r²SCAN gives MoRh₃Zn₂ (P4/mmm, No. 123) a hyperbolic bandwidth of 0.00 eV and an average interband ε₂ between 800 and 2500 nm of 39. r²SCAN predicts that Zn₄Ga₂Al₃ (P3m1, No. 156) has a plasma frequency of 9.52 eV, a root mean square (RMS) electron velocity on the Fermi surface of 12.5 ×10⁵ m/s, a ρ·λ of 7.27 ×10⁻¹⁶ Ω m², a minimum plasma frequency of 9.40 eV, a max. plasma freq. of 9.76 eV and a resistivity scaling figure of merit ρλ for the best axis of 7.18 ×10⁻¹⁶ Ω m². r2SCAN+rVV10 predicts that BiSe₂ (C2/m, No. 12) has a B/G ratio of 2.02, a longitudinal wave velocity of 2.68 km s⁻¹, a shear-wave speed cs of 1.46 km s⁻¹, an average sound velocity of 1.63 km s⁻¹, a Debye temperature TD of 160 K and an amorphous limit of the lattice thermal conductivity of 0.34 W m-1 K-1. When RbClO3 (R3m) is measured, the density is 3.184 g/cm³ (293 K). r²SCAN gives RbClO3 (R3m) a distance to the convex hull of 97 meV atom⁻¹, an E_coh per atom of 2.92 eV/atom and a theoretical density of 3.24 g/cm³.